DFT results

We ran RPBE//r2SCAN+rVV10 on the etch reaction ScF3(s) + HCl(g) → ScF2Cl(g) + HF(g) of bulk ScF3 (Pm-3m) (remark: only r2SCAN+rVV10 has a lab check's verdict) and found that its overall reaction energy per atom removed is 2.62 eV.
When the reaction Hf* + 4 F* + PMe3(g) → HfF4(PMe3)(g) at the added Hf atom (originally bonded to 6 F) on HfF4(100) with a single HfF4 unit added (1.52 nm² supercell) is calculated with rev-vdW-DF2//r2SCAN+rVV10 (remark: not checked against measurements), the overall reaction energy per atom removed is 0.54 eV.
We ran r2SCAN+rVV10 on the etch reaction YF3(s) + 3 CH4(g) → Y(CH3)3(g) + 3 HF(g) of periodic bulk crystal of YF3 (Pnma) and found that its overall reaction energy per atom removed is 13.11 eV.
When the etch reaction ZrF4(s) + Htfac(g) → ZrF3(tfac)(g) + HF(g) (tfac = trifluoroacetylacetonate) of periodic bulk crystal of ZrF4 (C2/c) is calculated with r2SCAN+rVV10, the overall reaction energy per atom removed is 2.47 eV.
We ran rev-vdW-DF2//r2SCAN+rVV10 on the reaction In* + 3 F* + 3 HCl(g) → In vacancy + InCl3(g) + 3 HF(g) at a top In atom (originally bonded to 6 F) on InF3 (01-12) surface (1.17 nm² supercell) (remark: r2SCAN+rVV10 missed its lab check on which materials etch) and found that its overall reaction energy per atom removed is 2.53 eV.
We ran rev-vdW-DF2//r2SCAN+rVV10 on the reaction Al* + 3 F* + 2 Ga(NMe2)3(g) → Al vacancy + AlF(NMe2)2(g) + 2 GaF(NMe2)2(g) at a top Al atom (originally bonded to 3 O and 3 F) on fluorinated α-Al2O3(0001) with 15.3 F/nm² (1.37 nm² supercell) (remark: r2SCAN+rVV10 missed its lab check on which materials etch) and found that its overall reaction energy per atom removed is 4.53 eV.
We ran HSE06-D3(BJ)//r2SCAN+rVV10 on the reaction Al* + 3 F* + 2 HCl(g) → Al vacancy + AlFCl2(g) + 2 HF(g) at a top Al atom (originally bonded to 5 F) on amorphous AlF3 (1.39 nm² supercell) (remark: r2SCAN+rVV10 missed its lab check on which materials etch; one site of one small amorphous model) and found that its overall reaction energy per atom removed is 4.24 eV.
We ran r2SCAN+rVV10 on the reaction Hf* + 4 Cl* + 2 Hdmae(g) → Hf vacancy + HfCl2(dmae)2(g) + 2 HCl(g) (dmae = 2-dimethylaminoethoxide) at a top Hf atom (originally bonded to 4 O and 3 Cl) on Cl-terminated (-111) surface of monoclinic HfO2 with 9.2 Cl atoms per nm² (1.31 nm² supercell) (remark: this method missed its lab check on which materials etch; includes the strain of a crowded layer; may include a rearrangement of the surface) and found that its overall reaction energy per atom removed is 0.70 eV.
When the reaction Zr* + 4 F* + 4 C2H6(g) → Zr vacancy + Zr(C2H5)4(g) + 4 HF(g) at a top Zr atom (originally bonded to 6 F) on ZrF4(100) in the β phase (1.54 nm² supercell) is calculated with RPBE//r2SCAN+rVV10 (remark: r2SCAN+rVV10 missed its lab check on which materials etch), the overall reaction energy per atom removed is 11.00 eV.
We ran ωB97M-V//r2SCAN+rVV10 on the reaction Ga* + 3 F* + CH4(g) → GaF2(CH3)(g) + HF(g) at the added Ga atom (originally bonded to 6 F) on GaF3(01-12) with one added GaF3 unit (2.01 nm² cell) (remark: r2SCAN+rVV10 missed its lab check on which materials etch) and found that its overall reaction energy per atom removed is 3.28 eV.
When the etch reaction LaF3(s) + 2 CH4(g) → LaF(CH3)2(g) + 2 HF(g) of periodic bulk crystal of LaF3 (P-3c1) is calculated with r2SCAN+rVV10, the overall reaction energy per atom removed is 10.31 eV.
We ran RPBE//r2SCAN+rVV10 on the etch reaction HfO2(s) + 4 Hacac(g) → Hf(acac)4(g) + 2 H2O(g) of periodic bulk crystal of HfO2 (P21/c) (remark: only r2SCAN+rVV10 has a lab check's verdict) and found that its overall reaction energy per atom removed is 0.47 eV.
When the reaction Ni* + 2 Cl* + HI(g) → Ni vacancy + NiClI(g) + HCl(g) at a top Ni atom (originally bonded to 5 Cl) on NiCl2 (10-14) surface (1.44 nm² supercell) is calculated with ωB97M-V//r2SCAN+rVV10 (remark: r2SCAN+rVV10 missed its lab check on which materials etch), the overall reaction energy per atom removed is 3.29 eV.
When the reaction Zn* + 2 HCl(g) + CO(g) → Zn vacancy holding 2 H + ZnCl2(CO)(g) at a top Zn atom (originally bonded to 3 O) on clean wurtzite ZnO(10-10) surface (1.34 nm² supercell) is calculated with r2SCAN+rVV10 (remark: not checked against measurements), the overall reaction energy per atom removed is -1.34 eV.
When the reaction Cu* + 2 Cl* + 2 HI(g) → Cu vacancy + CuI2(g) + 2 HCl(g) at a top Cu atom (originally bonded to 4 Cl) on CuCl2(001) (1.67 nm² cell) is calculated with RPBE//r2SCAN+rVV10 (remark: r2SCAN+rVV10 missed its lab check on which materials etch; a lower magnetic state may exist; its electronic state is in doubt), the overall reaction energy per atom removed is 0.39 eV.
When the etch reaction 1/2 Ga2O3(s) + 3 HCl(g) + TMEDA(g) → GaCl3(TMEDA)(g) + 1.5 H2O(g) (TMEDA = tetramethylethylenediamine) of periodic bulk crystal of Ga2O3 (C2/m) is calculated with rev-vdW-DF2//r2SCAN+rVV10 (remark: only r2SCAN+rVV10 has a lab check's verdict), the overall reaction energy per atom removed is -1.68 eV.
We ran r2SCAN+rVV10 on the reaction Cu* + 2 HCOOH(g) → Cu(HCOO)2(g) + H2(g) at the added Cu atom (originally bonded to 3 Cu) on Cu(111) + adatom (1.37 nm² supercell) (remark: not checked against measurements) and found that its overall reaction energy per atom removed is 0.69 eV.
When the reaction In* + 3 F* + NH3(g) → In vacancy + InF3(NH3)(g) at a top In atom (originally bonded to 3 O and 3 F) on fluorinated bixbyite In2O3(111) with 3.4 F/nm² (1.78 nm² supercell) is calculated with r2SCAN+rVV10 (remark: not checked against measurements), the overall reaction energy per atom removed is 5.09 eV.
When the reaction Al* + 3 F* + Ga(NMe2)3(g) → Al vacancy + AlF2(NMe2)(g) + GaF(NMe2)2(g) at a top Al atom (originally bonded to 4 F and 2 O) on amorphous AlOF (in a rebuilt form of the surface, 1.39 nm² cell) is calculated with RPBE//r2SCAN+rVV10 (remark: r2SCAN+rVV10 missed its lab check on which materials etch; one site of one small amorphous model), the overall reaction energy per atom removed is 3.05 eV.
When the reaction Zn* + 2 Cl* + TMEDA(g) → Zn vacancy + ZnCl2(TMEDA)(g) (TMEDA = tetramethylethylenediamine) at a top Zn atom (originally bonded to 4 Cl) on δ-ZnCl2 (100) slab (1.82 nm² supercell) is calculated with ωB97M-V//r2SCAN+rVV10 (remark: not checked against measurements), the overall reaction energy per atom removed is 0.58 eV.
When the reaction Sn* + 4 F* + 3 SiH4(g) → Sn vacancy + SnH3F(g) + 3 SiH3F(g) at a top Sn atom (originally bonded to 5 O and 1 F) on fluorinated rutile SnO2(110) slab with 9.3 surface F per nm² (1.29 nm² supercell) is calculated with rev-vdW-DF2//r2SCAN+rVV10 (remark: r2SCAN+rVV10 missed its lab check on which materials etch; sensitive to the slab's thickness), the overall reaction energy per atom removed is 2.34 eV.
We ran r2SCAN+rVV10 on the reaction Rh* + 2 HCl(g) + CO(g) → RhCl2(CO)(g) + H2(g) at the added Rh atom (originally bonded to 3 Rh) on Rh(111) + adatom (1.55 nm² supercell) (remark: not checked against measurements; r2SCAN+rVV10's magnetism here may be an artefact) and found that its overall reaction energy per atom removed is -0.78 eV.
We ran rev-vdW-DF2//r2SCAN+rVV10 on the etch reaction Co(s) + 2 HCl(g) + 2 CO(g) → CoCl2(CO)2(g) + H2(g) of bulk Co (P63/mmc) (remark: only r2SCAN+rVV10 has a lab check's verdict; another spin state is close in energy) and found that its overall reaction energy per atom removed is -0.84 eV.
When the etch reaction MnCl2(s) + 2 Hhfac(g) → Mn(hfac)2(g) + 2 HCl(g) of periodic bulk crystal of MnCl2 (R-3m) is calculated with rev-vdW-DF2//r2SCAN+rVV10 (remark: only r2SCAN+rVV10 has a lab check's verdict), the overall reaction energy per atom removed is 1.57 eV.
We ran r2SCAN+rVV10 on the reaction Ba* + 2 F* + 2 PEt3(g) → Ba vacancy + BaF2(PEt3)2(g) at a top Ba atom (originally bonded to 7 F) on BaF2 (111) surface (1.48 nm² supercell) (remark: not checked against measurements) and found that its overall reaction energy per atom removed is 4.68 eV.
We ran rev-vdW-DF2//r2SCAN+rVV10 on the reaction Co* + 2 Cl* + 2 H2(g) → Co vacancy + CoH2(g) + 2 HCl(g) at a top Co atom (originally bonded to 5 Cl) on CoCl2 (10-14) surface (1.49 nm² supercell) (remark: r2SCAN+rVV10 missed its lab check on which materials etch; its electronic state is in doubt) and found that its overall reaction energy per atom removed is 5.38 eV.
When the etch reaction MgF2(s) + 2 H2(g) → MgH2(g) + 2 HF(g) of bulk MgF2 (P42/mnm) is calculated with ωB97M-V//r2SCAN+rVV10 (remark: only r2SCAN+rVV10 has a lab check's verdict), the overall reaction energy per atom removed is 7.44 eV.